DFT results

Crystal	Space group	Theory	Remark	Formation energy [eV per atom]
trigonal GaIn3Se2S2	P3m1, no. 156	PBE+D3(BJ)	-	-0.54
monoclinic V2TiHfO8	Pm, no. 6	LAK	doubtful: it includes the strain energy of another functional's geometry	-3.08